crystal, system, method, remark, base-10 logarithm of the uptake rate on Cu(111) relative to HfO₂ at 150 °C, base-10 logarithm of the uptake rate on Cu(111) relative to HfO₂ at 250 °C
clean Cu(111) vs. amorphous HfO₂ with 6.7 OH/nm², "initial uptake of (cyclopentadienyl)tris(dimethylamido)hafnium after the inhibitor (dimethylamino)trimethylsilane (100 Pa; a full layer wherever it stays), partial pressure of the precursor: 10 Pa", transition-state theory on rev-vdW-DF2//r²SCAN+rVV10 (no better than guessing on published processes), "this method missed its lab check on sticking probabilities; first steps on ideal surfaces, not a film's selectivity; one patch of a glass that a learned potential made; this approach missed its lab check on selectivity; uptake on Cu(111) may be too high; uptake on HfO2 is rough", 27.0, 22.7